{"formula": "free-standing ZrO2 slab (parent phase: polar orthorhombic Pca21, orientation: (011), cation layers: 6)", "case": "bulk P ∥ c, clean slab", "xc": "r2SCAN+rVV10", "remark": "not checked against measurements; includes the effect of the field from its faces' net charge; it may have no barrier to the lower form; only metastable", "half the slab's total excess 2D stress along the 5.27 Å lattice vector (tensile positive) [N/m]": -1.39, "excess stress per surface transverse to the 5.27 Å cell edge (positive values tensile) [N/m]": 3.54, "absolute excess shear stress per surface along the 5.27 Å lattice vector [N/m]": 1.52}